DFT results

- O-vacancy center near the interface of a nitrided SiO₂ gate dielectric on polar-oriented 4H-SiC, 2.1 Å into the amorphous SiO2 from interface 1, the Si face, (0001), of 4H-SiC against nitrided SiO2, total charge 0, reaction: Si-Si + H2O → Si-OH + H-Si: RPBE (remark: one path at one site in one model; not checked against measurements) barrier for the forward reaction 0.78 eV, reverse barrier 2.27 eV, energy change of the reaction (products minus reactants) -1.49 eV
- SiO₂ on (001) silicon, Si dangling bond (backed by three Si, a centre of the Pb family) near the interface, 0.9 Å into the Si from interface 1, total charge 0, reaction: Si-H + H2O → Si-OH + H2: r2SCAN+rVV10 (remark: one path at one site in one model; the reactants have a lower arrangement; not checked against measurements) barrier for the forward reaction 1.28 eV, energy change of the reaction (products minus reactants) -0.68 eV
- O vacancy near the interface of SiO₂ on Si-strained Si₀.₅Ge₀.₅(001), 5.7 Å into the amorphous SiO2 from interface 1, total charge 0, reaction: Si-Si + HF → Si-F + H-Si: RPBE (remark: one path at one site in one model; the reactants have a lower arrangement; not checked against measurements) barrier for the forward reaction 1.30 eV, energy change of the reaction (products minus reactants) -1.73 eV
- SiO₂/Si₀.₇₅Ge₀.₂₅(001) strained to Si, Si dangling bond (backed by two Si and one Ge, a centre of the Pb family) near the interface, 0.9 Å into the Si0.75Ge0.25 from interface 1, total charge 0, reaction: Si-F + H2O → Si-OH + HF: RPBE (remark: one path at one site in one model; the reactants have a lower arrangement; not checked against measurements) barrier for the forward reaction 0.76 eV, energy change of the reaction (products minus reactants) -0.07 eV